First-principles data

r2SCAN predicts that tetragonal Rh₂ScSi₂ (I4/mmm) has a G of 88.4 GPa, a Young's modulus of 227 GPa, a Poisson ratio (ν) of 0.29, a crystal density of 6.62 g/cm^3, a bulk modulus B of 177 GPa and an A^U of 0.30.